compound & space group & theory & remark & highest-frequency Γ mode without LO–TO splitting [cm⁻¹] \\
\hline
La$_4$GaSb & C2/c & MACE-MPA-0 (machine-learned potential) & without LO-TO splitting & 114 \\